DFT results

| crystal | symmetry | functional | density of states within about 0.4 eV of the Fermi level [states/eV per atom] |
|---|---|---|---|
| La8GeSe4S3 | #166 | r2SCAN+D3(BJ) | 0.479 |